{"compound": "orthorhombic barium bromide", "method": "r2SCAN+rVV10", "gap slope with pressure [meV/GPa]": -77.6, "calculated gap slope with log volume [eV]": 2.38, "calculated least direct gap slope with log volume [eV]": 2.38, "hydrostatic bulk modulus [GPa]": 30.6, "measured": "bulk modulus = 38.6 GPa"}